At the PET-OMat-S (machine-learned potential) level, FeMoSi2 in P21 shows a V/N of 12.9 Å³ per atom.

At the DFT (PBEsol) level, hexagonal YAgSi in P-62m shows a formation enthalpy of -0.69 eV/atom.

At the optB86b-vdW level, monoclinic Sc2GeSiO7 in Cm shows an electron effective mass of 2.29 m_0.

According to DFT (r2SCAN), the CsCl-type ScAl(110) surface (film 7.1 angstroms in thickness) has a mean density of states in a window of roughly ±0.2 eV centred on EF of 0.908 states/eV per atom.

According to PET-OMat-S (machine-learned potential), RbNa3 in Fm-3m has a V/N of 48.5 Å³ per atom.

At the DFT (PBE) level, a neutral vacancy on the zinc sublattice in rhombohedral ZnSnN2 in R3m (supercell of 28 atoms) shows an average outward displacement of the defect's nearest neighbors of 0.190 Å and a maximum host-atom displacement Δr_max of 0.232 Å.

At the DFT (LDA) level, the trigonal AlBN2(11-20) surface in P3m1 (film 4.3 angstroms in thickness) (remark: doubtful: it includes the strain energy of another functional's geometry) shows a γ_surf of 1.79 J/m².

According to PET-OMat-S (machine-learned potential), the tetragonal MnAu4(110) surface in I4/m (film 4.6 angstroms in thickness) has a γ_surf of 0.95 J/m².